Calculated properties

formula & symmetry & case & method & remark & result \\
\hline
tetragonal (P42/nmc) ZrO$_2$ co-doped with 6.25 at.% Mg and 12.5 at.% Nb (cation basis) & - & stress-free, one quasi-random Zr26Nb4Mg2O64 cell & DFT (r2SCAN) & not checked against measurements & one third of the trace of the optical dielectric tensor 5.12 \\
the gas-phase ligand exchange TaHF4 + BH3 → TaH2F3 + BH2F & - & - & collision-limit rate theory on ωB97M-V//ωB97X-D3(BJ) & not checked against measurements; no saddle was found, and the real rate may be far lower; the pair may be trapped as a complex & log10 P$_{rxn}$ per collision (upper limit, 100 °C, high-P limit) -4.5; log10 P$_{rxn}$ per collision (upper limit, 200 °C, high-P limit) -3.4; log10 P$_{rxn}$ per collision (upper limit, 300 °C, high-P limit) -2.8; log10 P$_{rxn}$ per collision (upper limit, 400 °C, high-P limit) -2.3 \\
hydroxylated hexagonal La2O3(0001), with 10.0 OH per nm² & - & band of the symmetric La-O stretch of OH bonded to Hf and two La (one mode per cell) at the reacting site after the step O-H* + O-HfCl3* → (O)2HfCl2* + HCl (earlier: HfCl4 binds at O-H and loses Cl as HCl), 1.2 nm² cell & rev-vdW-DF2 & such values missed their lab check in r2SCAN+rVV10; one of several forms of this termination; the product may have lower forms; less sure, as it couples to atoms that were held & harmonic frequency 307 cm-1 \\
amorphous In-Ga-Zn oxide (In:Ga:Zn = 1:2:1) & - & Ga atom (bonded to 4 O; 4.00 Å from the defect) at interstitial H (charge -1; as a hydroxyl; nearest metals Ga at 2.3 Å, Ga at 2.4 Å, In at 2.5 Å, Ga at 2.6 Å and In at 2.9 Å) & LAK on r2SCAN geometries & such values missed their lab check; a learned potential made the glass; metals trap two of the electrons, and in HSE06 such forms are almost never as stable as charge +1; includes a lasting rearrangement of the glass & ⁷¹Ga NMR quadrupolar coupling parameter C_Q 12.9 MHz \\
gas-phase reaction between NiCl$_2$ and SiCl$_2$ yielding the insertion product Ni(SiCl$_3$)Cl & - & - & PW6B95-D3(BJ)//ωB97X-D3(BJ) & the same calculation in ωB97M-V missed its lab check on activation energies; spin-contaminated & singlet TS enthalpy relative to isolated reactants (T = 298 K) -30.1 kJ/mol \\
TiN(100) slab, bare before N was replaced by 3 F at 1.4 per nm² & - & recoil ejection of TiF2 from the surface, kick along the outward normal to the group TiF2 as a whole with ligands that it shared with its neighbours, which has 4 Ti-N and 4 F-Ti bonds to the surface and whose Ti lies 1.79 Å below the highest atom, 0.71 nm² cell at 0 K, one trajectory after a recoil of 9.158 eV & r2SCAN molecular dynamics & - & instantaneous restoring force experienced by the TiF$_2$ moiety at time 137.66 fs 0.40 eV/Å; instantaneous restoring force experienced by the TiF$_2$ moiety at time 171.34 fs 0.26 eV/Å; instantaneous restoring force experienced by the TiF$_2$ moiety at time 207.83 fs 0.22 eV/Å \\
an intermediate of the gas-phase ligand exchange Rh(CH2CHCH2)3 + Zn(C2H5)2 → Rh(CH2CHCH2)2(C2H5) + Zn(CH2CHCH2)(C2H5) & - & singlet, with both the old and the new bonds, off the path & PBE0-D3(BJ)//ωB97X-D3(BJ) & not checked against measurements & enthalpy change from the free reactants at 298 K 1.1 kJ/mol \\
clean CoSi$_2$(111) with the surface stacking sequence Si/Co/Si & - & C atom (in CH3; bonded to 3 H, and to Si of the surface) of reacted InMe3 (split into CH3In (on Co and Si), CH3 (on Co and Si) and CH3 (on Si)), coverage 0.91 per nm² & r2SCAN ΔSCF on r2SCAN+rVV10 geometries & not checked against measurements; other products may be lower & ΔBE(C 1s) vs. C bonded to 3 H and In in InMe3(g) (adsorbate-free surface work function added) -0.63 eV; initial-state part of the C 1s shift (relative to C bonded to 3 H and In in gaseous InMe3, after adding the adsorbate-free surface's work function) 1.45 eV; final-state (screening) part of the C 1s shift (relative to C bonded to 3 H and In in gaseous InMe3, after adding the adsorbate-free surface's work function) -2.08 eV \\
an extra Ni atom in silicon-rich hydrogenated amorphous silicon nitride (SiN:H) with 13% H & - & mean over cells' lowest sites & DD-PBE0 on r2SCAN geometries & not checked against measurements; the glass is a bond-switching model & (2+/1+) level relative to the valence band maximum 0.41 eV; (1+/0) level relative to the valence band maximum 1.50 eV \\
monoclinic hafnium oxide & P2$_1$/c, monoclinic & ($\mathrm{Li_{i}}$–$\mathrm{N_{O}}$) defect complex, charge 0, on the O site with 4 Hf at 2.14 to 2.25 Å, atom: Li with 4 O at 1.82 to 2.15 Å, 1 N at 2.09 Å and 3 Hf at 2.40 to 2.81 Å, part of the defect & r2SCAN ΔSCF & such values missed their lab check, which had only other elements & Li 1s core-level shift with respect to Li_Hf in the -3 charge state 0.60 eV; initial-state Li 1s binding-energy shift with respect to the Li_Hf defect with charge -3 1.45 eV; final-state screening term in ΔE$_B$(Li 1s) relative to Li_Hf(q = -3) -0.85 eV \\
self-trapped holes (a peroxide at charge +2) in amorphous In-Ga oxide (In:Ga = 1:5) & - & mean over sites at the top of the valence band & DD-PBE0 & a learned potential made the glass; not checked against measurements, and a related check on crystals missed & (2+/0) level's depth below the conduction band minimum 2.63 eV; (2+/0) level relative to the valence band maximum 1.66 eV \\
amorphous Ga-Zn oxide (Ga:Zn = 5:1) & - & Ga atom (bonded to 6 O; to 5 O without the defect; 3.96 Å from the defect) at interstitial H (charge -1; as H on metal; nearest metals Ga at 1.6 Å, Ga at 2.3 Å, Ga at 2.6 Å, Ga at 3.0 Å and Ga at 3.2 Å) & DFT (r2SCAN) & such values missed their lab check; a learned potential made the glass; usually not the lowest form at this charge & ⁷¹Ga NMR quadrupolar coupling parameter C_Q -18.2 MHz; quadrupolar asymmetry parameter η$_Q$ 0.42 \\
the gas-phase reaction Ru(cymene) + C6H5OH → RuH(OC6H5)(cymene) & - & second reactant: a molecular model of a phenolic hydroxyl; surface modeled: an oxidised carbon mask, or a resist; cymene: p-cymene & ωB97M-V//ωB97X-D3(BJ) (ωB97X-V for some structures) & not checked against measurements; the new group bends back onto the metal, which a surface may not allow & heat of reaction ΔH at 298 K -200.8 kJ/mol; reaction Gibbs free energy (T = 100 °C, p = 1 bar) -118.3 kJ/mol; reaction Gibbs free energy (T = 200 °C, p = 1 bar) -95.5 kJ/mol; reaction Gibbs free energy (T = 300 °C, p = 1 bar) -72.8 kJ/mol; reaction Gibbs free energy (T = 400 °C, p = 1 bar) -50.1 kJ/mol \\
Be-substituted BP (F-43m, B-site dopant fraction 3.12%, dopant concentration 1.3×10²¹ cm⁻³) & - & periodic array of neutral dopants, at the undoped r2SCAN lattice, no spin-orbit coupling & TASK on r2SCAN geometries & not checked against measurements & E$_V$ − E$_F$ (undoped host with the same number of holes in jellium) 0.404 eV \\
fluorinated w-ZnO(10$\bar{1}$0) (11.9 F/nm²) & - & ligand transfer F* + Ga(NMe2)3 → NMe2* + GaF(NMe2)2, which hands NMe2 to a top Zn atom (originally bonded to 4 F and 1 O), 1.34 nm² cell & rev-vdW-DF2//r2SCAN+rVV10 & r2SCAN+rVV10 missed its lab check on barriers; a higher saddle may lie on the way; a more strongly bound state lies off this path; the path was followed in a higher electronic state; the surface is metastable, as it has a lower form & E$_a$,overall (largest rise from any state to a later one, incl. desorption) 1.56 eV \\
an O vacancy with added N near the interface of amorphous HfO2 on monolayer MoS2 & - & 1.1 Å into the amorphous HfO2 from interface 1 & HISS & one site in one model; the defect moves or rebonds away from this site; a lower structure may be missing; not checked against measurements & ΔE of passivation with a N$_2$ molecular reference at E$_F$ = E$_{midgap}$(1L MoS$_2$), negative = exothermic 3.00 eV; passivation reaction energy (negative if exothermic) from NH3, releasing 3/2 H2 (Fermi level at mid-gap of monolayer MoS2) 4.22 eV \\
NH$_2$/NH-terminated β-Si$_3$N$_4$(0001) (6.0 and 6.0 nm⁻², respectively) & - & reaction N-SiH2(NHtBu)* + H → N-SiH(NHtBu)* + H2 (hydrogen abstraction by a radical; following N-H* + SiH2(NHtBu)2 → N-SiH2(NHtBu)* + tBuNH2; the grafted Si is bonded to one NH of the surface), 1.50 nm² cell & r2SCAN+rVV10 & so low a frequency is only rough & lower bound for the imaginary frequency ν‡ at the saddle point 179 cm-1 \\
a-In–Ga–Zn–O with cation ratio In:Ga:Zn = 1:3:2 & - & Ga atom (neighbours O at 1.78, 1.80, 1.88 and 2.01 Å; nearest metal Ga at 2.80 Å; 2.1 Å from the defect) at an O vacancy (charge +1; the missing O was bonded to 3 Ga; nearest metals Ga at 2.1 Å, Ga at 2.5 Å, Ga at 2.6 Å, Zn at 2.7 Å and Ga at 3.5 Å) & HSE06 on r2SCAN geometries & not checked against measurements; a learned potential made the glass; this method's Ga and In couplings were 30 to 70% too small in two measured radicals; the isotropic part lacks core polarization; this form is never the stable one in HSE06 & isotropic hyperfine parameter for ⁶⁹Ga 93.0 MHz; smallest-magnitude principal value of the ⁶⁹Ga hyperfine tensor 89.0 MHz; intermediate-magnitude ⁶⁹Ga A-tensor principal component 90.0 MHz; ⁶⁹Ga hyperfine tensor eigenvalue of greatest magnitude 102 MHz \\
clean Ge(001)-(2×1) & - & reaction SiH4(g) → SiH3* + H* (dissociative adsorption; SiH3 goes to the Ge atom and H to the B atom) at the two atoms of one dimer (bare Ge and bare B), 2.56 nm² cell & transition-state theory on RPBE//r2SCAN+rVV10 & r2SCAN+rVV10 missed its lab check on barriers; a higher saddle may lie on the way; the saddle covers only a later part of the step & common logarithm of the barrier-crossing frequency per free site, in s⁻¹, from the gas at 1 Torr and 400 °C 1.8; common logarithm of the barrier-crossing frequency per free site, in s⁻¹, from the gas at 1 Torr and 500 °C 1.9 \\
AlI$_3$* + CuI* -> AlI$_4$* + Cu* on Al/Cu-terminated θ CuAl$_2$ (101) & - & - & harmonic transition-state theory on RPBE//rev-vdW-DF2 & further bonds break past the saddle & log10 of the site-normalized forward rate constant in s⁻¹ at unit coverages, 200 °C 5.0; log10 of the site-normalized forward rate constant in s⁻¹ at unit coverages, 300 °C 6.4; log10 of the site-normalized forward rate constant in s⁻¹ at unit coverages, 400 °C 7.3; log10 of the reverse rate constant in s⁻¹ at 300 °C, per site at unit coverages 13.1 \\
HfZrO4 & Pc & W on Hf's site, polar orthorhombic phase, Hf and Zr in alternate (001) planes, charge -2, spin 1, about C1 symmetry, nucleus: Zr with 7 O at 2.04 to 2.27 Å, 3.42 Å from the atom with the most spin & DD-PBE0 on HSE06 geometries & hardly checked against measurements for such a metal; this charge is never the stable one; the isotropic part lacks core polarization & anisotropic component (A∥ − A$_{iso}$)/2 of the ⁹¹Zr hyperfine tensor 0.46 MHz \\
amorphous Ga-Zn mixed oxide with a molar Ga-to-Zn ratio of 2:1 & - & O atom (bonded to 2 Ga and 2 Zn; 3.35 Å from the defect) at interstitial H (charge -1; as H on metal; nearest metals Ga at 1.6 Å, Zn at 1.8 Å, Ga at 3.0 Å, Ga at 3.1 Å and Ga at 3.2 Å) & DFT (r2SCAN) & such values missed their lab check; a learned potential made the glass; usually not the lowest form at this charge; includes a lasting rearrangement of the glass & C_Q(¹⁷O) -2.85 MHz; quadrupolar asymmetry parameter η$_Q$ 0.80 \\
wurtzite aluminum nitride & P6$_3$mc, hexagonal & ($\mathrm{Si_{Al}}$–$\mathrm{Li_{Al}}$) defect complex, charge 0, C1 symmetry, local vibrational mode: the 2nd highest of 2, mainly a stretch of N-Li, in a phonon gap & DFT (r2SCAN) & its lab check passed, but had no case like this & harmonic vibrational frequency 602 cm-1; harmonic LVM frequency for ¹⁵N instead of ¹⁴N at one nitrogen located 1.95 Å from the defect lithium 598 cm-1 \\
pristine Ta(110) & - & ordered monolayer of the alcohol C8H18O (R-OH → RO* + ½ H2, R = octyl), 3.72 molecules per nm², 2 per cell & BEEF-vdW on rev-vdW-DF2 geometries & not checked against measurements & grafting energy per molecule from the vapour onto the ungrafted surface (favourable when negative) -2.41 eV; Φ$_{bare}$ 5.01 eV \\